Calculated properties

Within HSE06 ΔSCF on r²SCAN+rVV10 geometries, a surface Hf atom (bonded to 3 O and 3 F, and to P of the adsorbate; 2.7 Å below the adsorbate-free surface's top heavy atom) beside intact adsorbed PH3 on amorphous HfO<sub>2</sub> surface with F at an areal density of 6.7 atoms/nm² (adsorbed at a surface density of 0.84 × 10¹⁴ per cm²) (remark: its lab check passed, but had no case like this; one small patch, and a learned potential made the glass; the surface is metastable, as it has a lower form; its calibration, in a metal, may not carry over; a bond of the surface opens; less sure for a transition metal in a compound) is found to have a Hf 4f7/2 core-level binding energy (CLBE, from the surface's pre-adsorption vacuum level, aligned to one measured peak) of 22.49 eV.